Simulation summary

* ZnSiO₃ (space group Ibam), -2.25% biaxial strain parallel to (001): vdW-DF-C09 computed direct gap E_g,dir 3.553 eV
* Mg3CdO4 (space group Pm-3m), +1% biaxial strain in the (001) plane: PBE+D3(BJ) computed direct gap E_g,dir 3.038 eV
* GeSi₂N₄ (space group Pm), +1.5% biaxial strain parallel to (100): HSE06@PBE computed direct gap E_g,dir 4.869 eV
* Hf₂SrBaO₆ (space group P4/mmm), shear strain of +4.5% between the [001] and [110] directions: DFT (r2SCAN) computed direct gap E_g,dir 4.238 eV